First-principles data

Fm-3m Ag(111) on P42/mnm MoO2(101) was studied in r2SCAN+rVV10, where its ideal work of separation (W_sep) equals 1.33 J/m² and its shortest film–substrate distance equals 2.46 Å.

Within r2SCAN+rVV10, Pm-3m TbZn(110) on P-3m1 CaZn2P2(0001) (remark: this method failed a lab check: work of separation) is found to have an ideal work of separation (W_sep) of 1.85 J/m².

Within r2SCAN+rVV10, a Zn3Mo2O9(10-2)/Sr3GeO(010) stack is found to have an ideal work of separation (W_sep) of 1.52 J/m², a shortest film–substrate distance of 1.89 Å and an interface dipole potential of 1.72 eV.

Within r2SCAN+rVV10, a Ta2C(01-11)/CdZnTe2(100) [zincblende (110)] stack (remark: this method failed a lab check: work of separation) is found to have an ideal work of separation (W_sep) of 1.38 J/m².

Pnma CuSbS2(100) on R-3m Sb2Te3(0001) was studied in r2SCAN+rVV10, where its ideal work of separation (W_sep) equals 0.26 J/m², its shortest film–substrate distance equals 3.46 Å and its interface dipole potential equals 0.40 eV.

Within r2SCAN+rVV10, Pt(111) on NiSi(011) (MnP structure) (remark: this method failed its lab check) is found to have a separation work of 4.05 J/m², a metal–substrate work of adhesion Wa (not exceeding 2σ_metal) of 4.05 J/m² and a wetting angle θ of 22 °.

Rh(111) on WO3(001) (monoclinic tungsten trioxide structure) was studied in r2SCAN+rVV10 (remark: this method failed a lab check: a work of adhesion's change between two substrates), where its separation work equals 0.83 J/m², its metal–substrate work of adhesion Wa (not exceeding 2σ_metal) equals 0.83 J/m² and its wetting angle θ equals 133 °.

the tugarinovite-structured MoO2(010)/W(110) interface was studied in r2SCAN+rVV10 (remark: this method failed its lab check), where its separation work equals 3.28 J/m², its metal–substrate work of adhesion Wa (not exceeding 2σ_metal) equals 3.28 J/m² and its wetting angle θ equals 99 °.

Within r2SCAN+rVV10, the Nb-terminated aluminium diboride-structured NbB2(0001)/Ca(001) interface is found to have a separation work of 2.11 J/m², a metal–substrate work of adhesion Wa (not exceeding 2σ_metal) of 1.10 J/m², a wetting angle θ of 0 ° and an interlayer distance at the interface of 2.83 Å.

a WSi2(110)/SrMg2As2(0001) stack was studied in r2SCAN+rVV10 (remark: this method failed a lab check: work of separation), where its ideal work of separation (W_sep) equals 1.54 J/m².

Within r2SCAN+rVV10, a cubic ZnS(110)/Tb2O2Te(101) stack is found to have an ideal work of separation (W_sep) of 0.71 J/m², a shortest film–substrate distance of 2.00 Å and an interface dipole potential of 2.14 eV.

Within r2SCAN+rVV10, Fm-3m Rb2TeCl6(110) on Pnma P2O5(100) is found to have an ideal work of separation (W_sep) of 0.21 J/m², a shortest film–substrate distance of 2.95 Å and an interface dipole potential of -0.13 eV.

a KHoS2(10-14)/CdZnTe2(112) [zincblende (110)] stack was studied in r2SCAN+rVV10, where its ideal work of separation (W_sep) equals 0.42 J/m², its shortest film–substrate distance equals 2.59 Å and its interface dipole potential equals -1.08 eV.

Within r2SCAN+rVV10, a LaSb(100)/Pd3B(110) stack is found to have an ideal work of separation (W_sep) of 2.30 J/m², a shortest film–substrate distance of 2.48 Å and a contact potential difference Φ(LaSb) − Φ(Pd3B) of -1.01 eV.

Within r2SCAN+rVV10, Pd(111) on HfO2(111) (baddeleyite structure) (remark: this method failed a lab check: a work of adhesion's change between two substrates) is found to have a separation work of 1.28 J/m², a metal–substrate work of adhesion Wa (not exceeding 2σ_metal) of 1.28 J/m² and a wetting angle θ of 109 °.

I4/mmm VNi3(001) on Fm-3m ErAs(100) was studied in r2SCAN+rVV10, where its ideal work of separation (W_sep) equals 2.62 J/m², its shortest film–substrate distance equals 2.45 Å and its contact potential difference Φ(VNi3) − Φ(ErAs) equals 0.48 eV.